Calculated properties

Pt3Au2 (P-3m1), Cd dopant on an Au site (Cd_Au), 1-in-14 replacement; rMS-RPBEl (remark: doubtful: it includes the strain energy of another functional's geometry); substitutional energy -0.92 eV
delta-Pd2Al3, Ni dopant on an Al site (Ni_Al) (11-fold site), 1-in-27 replacement; PET-OMat-S (machine-learned potential); substitutional energy 1.41 eV
β1-Cu3Al (Fm-3m), Zr dopant on a Cu site (Zr_Cu) (next to 8 Cu), 1-in-24 replacement; SevenNet-0 (machine-learned potential); substitutional energy 0.19 eV
Sn2Ge7Si7 (Pm), As dopant on a Sn site (As_Sn) (next to 3 Ge and 1 Si), 1-in-4 replacement; r2SCAN; substitutional energy 0.12 eV
SnSi5C6 (C222), B dopant on a C site (B_C) (next to 4 Si), 1-in-12 replacement; PBEsol+D3(BJ) (remark: doubtful: it includes the strain energy of another functional's geometry); substitutional energy 1.93 eV
Fe5Si3 (P63/mcm), Li substituting for Si, 1 in 12; PET-OMat-S (machine-learned potential); substitutional energy 1.98 eV
La2RhIn8 (Cmmm), Sn dopant on an In site (Sn_In) (site 1 of 3), 1-in-24 replacement; PET-OMAD-S (machine-learned potential); substitutional energy -0.29 eV
La5AuSn2 (Pbam), Ge substituting for Sn, 1 in 8; PET-OMat-S (machine-learned potential); substitutional energy 0.12 eV
fluorite-type PtSn2 (Fm-3m), Nb dopant on a Sn site (Nb_Sn), 1-in-16 replacement; TM (remark: doubtful: it includes the strain energy of another functional's geometry); substitutional energy 0.48 eV
Sc5Te3 (P-31m), In dopant on a Sc site (In_Sc) (5-fold site), 1-in-30 replacement; PBEsol; substitutional energy 1.08 eV
La2YNi2B2N3 (I4/mmm), S dopant on a N site (S_N) (next to 1 B), 1-in-15 replacement; HSE06; substitutional energy 0.87 eV
ZnSn2 (I4/mcm), Ga dopant on a Zn site (Ga_Zn), 1-in-8 replacement; r2SCAN; substitutional energy 0.07 eV
CsRb2Ag3Bi2 (R-3m), Hg dopant on an Ag site (Hg_Ag), 1-in-12 replacement; r2SCAN+D3(BJ)-ATM (remark: doubtful: the k-mesh, or the interpolation on it, may be too coarse); substitutional energy 0.26 eV
4H-ZnS (P63mc), Pt dopant on a Zn site (Pt_Zn) (site 1 of 2), 1-in-16 replacement; HSE06 (remark: doubtful: it includes the strain energy of another functional's geometry); substitutional energy 3.23 eV
CuBC4N4 (P-43m), Cd dopant on a Cu site (Cd_Cu), 1-in-4 replacement; AM05 (remark: doubtful: it includes the strain energy of another functional's geometry); substitutional energy 2.23 eV
Ta2WMoSe8 (P3m1), S substituting for Se (site 1 of 8), 1 in 24; optB88-vdW (remark: doubtful: it includes the strain energy of another functional's geometry); substitutional energy -0.78 eV
delta-AuSn (P63/mmc), Ru substituting for Au, 1 in 16; MACE-MPA-0 (machine-learned potential); substitutional energy 0.31 eV
Ca2CuO3 (Immm), La dopant on a Ca site (La_Ca), 1-in-10 replacement; r2SCAN (remark: doubtful); substitutional energy -1.08 eV
Hf4AlP (P4/mcc), Y dopant on a Hf site (Y_Hf), 1-in-16 replacement; PBEsol; substitutional energy 0.76 eV
Mn3Co (P63/mmc), Mo dopant on a Mn site (Mo_Mn), 1-in-18 replacement; LDA (remark: doubtful: it includes the strain energy of another functional's geometry); substitutional energy 0.78 eV
In4GaP2As3 (P1), Sn dopant on a P site (Sn_P) (next to 1 Ga and 3 In), 1-in-6 replacement; BLYP (remark: doubtful: it includes the strain energy of another functional's geometry); substitutional energy 1.43 eV
Ta2WMoS8 (P-6m2), Sb dopant on a W site (Sb_W), 1-in-4 replacement; PET-OMAD-S (machine-learned potential) (remark: doubtful: it includes the strain energy of another functional's geometry); substitutional energy 5.18 eV
orthorhombic LaTaO4, Cu dopant on a Ta site (Cu_Ta), 1-in-4 replacement; MS2 (remark: doubtful: it includes the strain energy of another functional's geometry); substitutional energy 11.28 eV
BaAl4O7 (C2/c), Zn dopant on an Al site (Zn_Al) (site 2 of 2), 1-in-8 replacement; MACE-MPA-0 (machine-learned potential); substitutional energy 5.26 eV